{"compound": "c-elemental silicon", "system": "lithium–vacancy defect pair (Li_{i}–V_{Si}), charge +1, spin 1, about Cs symmetry, nucleus: Li with 3 Si at 2.45 to 2.54 Å, part of the defect, 2.45 Å from the atom with the most spin", "method": "hybrid DFT (HSE06)", "a_iso(⁷Li) [MHz]": 26.9, "lithium-7 axial hyperfine parameter (A∥ − a_iso)/2 [MHz]": -2.80, "e²qQ/h for ⁷Li [MHz]": -0.12, "local spin population from Voronoi analysis [electrons]": 0.316, "net s-electron spin within the atom's projector augmented-wave sphere [electrons]": 0.007, "site-projected net spin of p character (PAW sphere) [electrons]": 0.027}